First-principles data

trigonal Lu2O2Se (lutetium oxyselenide) [P-3m1, No. 164] by r²SCAN → total (electronic + ionic) dielectric constant 14
rhombohedral PbGe3Si2N8 [R-3m, No. 166] by PBEsol (remark: doubtful) → total (electronic + ionic) dielectric constant 18
monoclinic NaSbO2 (sodium antimonite) [C2/c, No. 15] by PBEsol (remark: doubtful) → total (electronic + ionic) dielectric constant 16
trigonal SrInGeH [P3m1, No. 156] by PBEsol (remark: doubtful) → total (electronic + ionic) dielectric constant 26
hexagonal Tl3AsO4 (thallium(I) arsenate) [P63, No. 173] by PBEsol → total (electronic + ionic) dielectric constant 13
hexagonal Al5C3N [P63mc, No. 186], (0001) biaxial strain, ε = -1% by r²SCAN → total (electronic + ionic) dielectric constant 14
B3 beryllium telluride by PBEsol → total (electronic + ionic) dielectric constant 9
tetragonal CaMgW2O8 [I-4, No. 82] by LDA → total (electronic + ionic) dielectric constant 18
triclinic CaMg3P2N6 [P1, No. 1] by PBEsol → total (electronic + ionic) dielectric constant 10
tetragonal yttrium niobate by r²SCAN → total (electronic + ionic) dielectric constant 19
orthorhombic BeCd2O3 [Imm2, No. 44], cell parameters taken from BeMg2O3 by r²SCAN (remark: doubtful) → total (electronic + ionic) dielectric constant 8
cubic MgHfIrAl [F-43m, No. 216] by PBEsol → total (electronic + ionic) dielectric constant 36
CsLiS [R-3m] by PBEsol (remark: doubtful) → total (electronic + ionic) dielectric constant 9
monoclinic Sr5MgSe6 [C2/m, No. 12] by r²SCAN → total (electronic + ionic) dielectric constant 16
monoclinic CsKH2S2 [Pm, No. 6], (100) biaxial strain, ε = -1% by r²SCAN → total (electronic + ionic) dielectric constant 8
orthorhombic BaZnO2 (barium zincate) [Cmcm, No. 63] by r²SCAN → total (electronic + ionic) dielectric constant 17
trigonal ZrGe2O6 [P-31m, No. 162], +4.5% shear, axes [11-20] and [0001] by PBEsol → total (electronic + ionic) dielectric constant 24
trigonal Ca3Se2Te [P-3m1, No. 164] by PBEsol → total (electronic + ionic) dielectric constant 12
KLuSe2 [P-3m1], +1% biaxial strain in the (10-10) plane by r²SCAN → total (electronic + ionic) dielectric constant 12
monoclinic InAl2As2P [Cm, No. 8] by PBEsol (remark: doubtful) → total (electronic + ionic) dielectric constant 13
C-type lutetium pyrosilicate by PBEsol → total (electronic + ionic) dielectric constant 9
InGa4Al3N8 [R3m] by PBEsol (remark: doubtful) → total (electronic + ionic) dielectric constant 10
cubic HfNb2O7 [Pa-3, No. 205], cell parameters taken from HfV2O7 by PBEsol → total (electronic + ionic) dielectric constant 11
trigonal NaCu3SSe [P3m1, No. 156] by PBEsol (remark: doubtful) → total (electronic + ionic) dielectric constant 13